Formula & System & Theory & Result \\
\hline
gaseous CdBr & name: cadmium monobromide & ωB97X-D3(BJ) & Cd–Br interatomic distance 2.482 Å \\
gaseous CdBr2⁻ & doublet, anion of: cadmium dibromide & ωB97X-D3(BJ) & distance from central Cd to ligand Br 2.613 Å; bond angle ∠(Br–Cd–Br) 119 ° \\